Calculated properties

osmium (Os) [#194], freestanding 1.08-nm-thick (0001)-oriented thin film, 5 atomic planes, ordered array of 7.7 O adatoms per nm² on the upper surface
functional: r²SCAN
relaxed interlayer spacing d_1,2 (layers numbered from the top): 2.126 Å
relaxed interlayer spacing d_2,3 (layers numbered from the top): 2.189 Å
relaxed interlayer spacing d_3,4 (layers numbered from the top): 2.168 Å

monoclinic HfO2 [P21/c], Al on Hf's site next to Nb on Hf's site, charge +1, spin 1/2, about C1 symmetry, nucleus: Nb with 7 O at 1.94 to 2.27 Å, part of the defect, 4.04 Å from the atom with the most spin
functional: DD-PBE0 on HSE06 geometries
remark: transition-metal guests' couplings missed their lab check; a lower, rearranged state exists
isotropic part of the ⁹³Nb hyperfine tensor: 0.96 MHz
axial part (A∥ − A_iso)/2 of the niobium-93 hyperfine tensor: 0.36 MHz

GeO2 glass, one NH3 molecule, at one cell's bottleneck, in a ring of 11 Ge and 11 O atoms, centred 1.67 Å from the nearest atom of the undisturbed glass, closest contact H to O 2.16 Å
functional: r²SCAN+rVV10
remark: not checked against measurements; a learned potential made the glass; a lower path may be missing
overall permeation barrier along the optimal minimum-energy path (MEP) through the glass, referenced to the isolated gas species: -0.09 eV
energy barrier for diffusion along the easiest path through the glass (highest point minus lowest-energy site): 1.27 eV
zero-point energy correction to the permeation barrier: 0.09 eV

an O vacancy in amorphous In-Ga-Zn oxide (In:Ga:Zn = 3:2:1)
functional: r²SCAN
remark: a learned potential made the glass; not checked against measurements
SD across samples of the long-range migration barrier (from the deepest site), charge +2: 0.17 eV

surface reaction MoCl5_ads → MoCl4_ads + Cl_ads on Mo(321) with 5.4 × 10¹⁴ cm⁻² of preadsorbed Si, cell cross-section 1.11 nm^2
functional: rev-vdW-DF2
remark: this method missed its lab check on clean surfaces' barriers; the clean surface was searched harder than the layer; the clean surface's value is doubtful
ΔΔE_TS (covered − clean, each vs. gas phase): 2.84 eV

copper occupying aluminum sites at a Σ7 (321)/[-111] symmetrical tilt boundary in NiAl with the CsCl structure, solute coverage 1.09 atoms/nm²
functional: r²SCAN
remark: not checked against measurements
lowest segregation energy relative to the same kind of site in bulk NiAl (negative if bound): -0.37 eV

amorphous In-Ga-Zn oxide (In:Ga:Zn = 2:3:1), In atom (bonded to 6 O at 2.16 to 2.29 Å), defect-free, quenched sample 4
functional: LAK on r²SCAN geometries
remark: such values missed their lab check, which had only other elements; a learned potential made the glass
¹¹⁵In NMR quadrupolar coupling parameter C_Q: -114 MHz

first transition state in the aqueous cleavage of the Si-H bond of Si(OSiH3)2(SiH3)-H (a cluster model of silicon's native oxide) by HF with H3O⁺, 3 further explicit waters, etchant at 1 mol/L, its parts already together, associative path; at this point: Si-F forms and 2 H transfers
functional: B3LYP-D4/C-PCM
d(Si–H) for the bond to the leaving group: 1.479 Å
imaginary-mode frequency ν_i (magnitude): 153 cm⁻¹
internuclear distance of the nascent Si–F bond: 2.098 Å
angle between the incoming and leaving groups at the reaction center: 81 deg

amorphous In-Zn oxide (In:Zn = 1:1), O atom (bonded to 2 In and 2 Zn at 2.04 to 2.22 Å), defect-free, quenched sample 5
functional: r²SCAN with semicore states
remark: such values missed their lab check; a learned potential made the glass
¹⁷O quadrupolar coupling constant C_Q: 1.71 MHz

clean amorphous Al2O3 surface, reaction Al(OCH3)* + CH3OH(g) → Al(OCH3)2* + H* (on O) at a top Al atom (originally bonded to 3 O), 1.11 nm^2 surface supercell
functional: RPBE//r²SCAN+rVV10
remark: not checked against measurements; one patch of a glass that a learned potential made
reaction energy of the ligand's uptake: -1.47 eV

monoclinic (P21/c) Hf0.5Zr0.5O2 with Al on 3.12% of cation sites and H on 1.56% of anion sites, zero external stress, random alloy modelled by one Zr16Hf15AlO63H SQS
functional: r²SCAN+rVV10
remark: not checked against measurements
VRH bulk modulus: 185 GPa
Hill-averaged shear modulus: 93 GPa

Pt_3 on clean RuAl(110), energetically best arrangement flat on the substrate
functional: PBEsol
minimum Pt-Pt interatomic distance in the cluster: 2.60 Å
nearest-neighbour distance to surface Al: 2.41 Å
cluster net charge from Bader analysis: -2.60 e
total Hirshfeld spin moment of the cluster: 0.0 μB
adhesion energy of the cluster to the support, without cluster relaxation energy (positive = attractive): 12.38 eV

one Sr atom on free-standing monolayer 1H-MoSe2 with a vacancy of one Mo and all its six Se neighbours
functional: rev-vdW-DF2 on r²SCAN+rVV10 geometries
remark: not checked against measurements; the empty opening is metastable; leaving the opening costs more
activation energy for penetration of the sheet from the site where it lands: 0.43 eV

CH3F adsorbed on Ir(100)
functional: rev-vdW-DF2
ΔZPE_ads: 0.02 eV
q_Bader(ads): -0.01 e
work function change upon adsorption at one adsorbate per 1.19 nm²: -0.47 eV
largest harmonic frequency of the adsorbed species: 3049 cm⁻¹

bare GaN (10-10) substrate, surface Ga atom (bonded to 4 N, and to Al of the adsorbate; 1.1 Å below the adsorbate-free surface's top heavy atom) beside reacted AlMe2(OiPr) (split into C4H10AlO (on Ga and N) and CH3 (on Ga)), at a coverage of 1.01/nm²
functional: r²SCAN ΔSCF on r²SCAN+rVV10 geometries
remark: its lab check passed, but had no case like this; other products may be lower
XPS chemical shift of Ga 2p3/2 from the substrate component: 0.19 eV
Ga 2p3/2 BE shift from the substrate line (initial-state part only): 0.24 eV
relaxation contribution to the Ga 2p3/2 chemical shift with respect to the substrate peak: -0.05 eV

monoclinic ZrO2 (P21/c), on a (011) polar-phase template at +1% epitaxial strain, each phase in its own minimum-energy orientation
functional: r²SCAN+rVV10
mean in-plane stress (tensile positive): -0.1 GPa

bond-breaking attack by aqueous H2O2, whose O–O bond stays intact, on the Hf–O bond of the Hf-silicate model cluster HfF3–OSi(OH)3, pathway with the entering group first bound to the metal, at 1 M etchant with 3 more explicit waters
functional: ωB97M-V/SMD//B3LYP-D4
remark: this method missed its lab check; B3LYP-D4 and ωB97M-V disagree, so the saddle may be misplaced; the metal has fewer neighbors than in many solids, so may react far more easily than its film; the metal may hold too few waters; ωB97M-V's barriers on metals are below measured ones; forms with a further bridge, which can be much lower, were left out
Gibbs free energy barrier at 25 °C (largest rise from the reactants or any preceding minimum): 35.3 kJ mol⁻¹
decadic logarithm of the Eyring–Polanyi rate per bond in s⁻¹ at 25 °C with etchant at 1 mol dm⁻³: 6.6

alpha-AlF3 [R-3c], vanadium (V, which isn't a vacancy) on Al's site
functional: DD-RSH-CAM
remark: a further charge may be stable; the carriers may be the host's own; a charge may not be stable; this method missed its lab check
highest stable charge state: 2 e

bare Si(100) p(2x2) slab with tilted dimers, one impact of a neutral 25 eV Ar atom, incident at 75° from the normal, on a line that passes 1.56 Å from Si at the top and 1.55 Å from Si 0.7 Å below the top, slab at 0 K, at the moment of the greatest force on the projectile
functional: r²SCAN+rVV10 on r²SCAN geometries
remark: not checked against measurements; one trajectory, not a mean
potential energy referenced to the undisturbed surface and a distant projectile: 2.87 eV

amorphous multicomponent oxide with In, Ga and Zn cations in a mole ratio of 2:1:3, O atom (bonded to 2 In and 1 Zn; 1.84 Å from the defect) at interstitial H (charge +1; as a hydroxyl; nearest metals Zn at 2.3 Å, Ga at 2.5 Å, Ga at 2.6 Å, In at 2.6 Å and In at 2.9 Å)
functional: HSE06 on r²SCAN geometries
remark: such values missed their lab check; a learned potential made the glass; the sign means little, as η is near 1
¹⁷O quadrupolar coupling constant C_Q: -4.31 MHz

4H-SiC [P63mc], C on Si's site next to S on C's site, 4H polytype, charge 0, on the C site with 4 Si at 1.88 to 1.90 Å and the Si site with 4 C at 1.88 to 1.89 Å, atom: Si with 3 C at 1.85 Å and 1 S at 2.14 Å, 2.1 Å from the defect
functional: r²SCAN
net Bader charge on Si in the ground state: 2.72 e
shift in the QTAIM atomic charge of Si from its value in the defect-free crystal: -0.01 e

the product complex of the gas-phase ligand exchange WH2(O)Cl2 + AlH3 → WH3(O)Cl + AlH2Cl, singlet
functional: r²SCAN-D4//ωB97X-D3(BJ) (ωB97X-V for some structures)
remark: not checked against measurements
relative enthalpy at 298 K (vs. separated reactants): -171.4 kJ mol⁻¹

Ru2Al3 [#139], titanium impurity atoms dissolved, chemical-potential range limited by precipitation of the pure elements or by vacancies forming spontaneously, without other compounds as competing phases
functional: r²SCAN
remark: this method missed its lab check; this route is in doubt
equilibrium E_a for Ru-vacancy-assisted diffusion from the ground-state site, Ru-rich: 8.50 eV
equilibrium activation energy Q for diffusion via Al vacancies in the Ru-rich limit, measured from its lowest-energy site: 3.06 eV
equilibrium activation energy Q for diffusion via Ru vacancies in the Al-rich limit, measured from its lowest-energy site: 3.83 eV
equilibrium E_a for Al-vacancy-assisted diffusion from the ground-state site, Al-rich: 4.78 eV

Si2H6 on Si-terminated Mo3Si(110) with 8.9 preadsorbed Si atoms per nm², cell cross-section 1.35 nm^2
functional: optB88-vdW//rev-vdW-DF2
remark: the same calculation in rev-vdW-DF2 missed its lab check on clean surfaces; an adsorbate has partly split; it binds differently on the clean surface
ΔΔE_ads vs. clean surface (positive = weaker binding): 0.97 eV